Simulation summary

DyScS₃ [#62]; DFT (r2SCAN); formation energy -2.3 eV/atom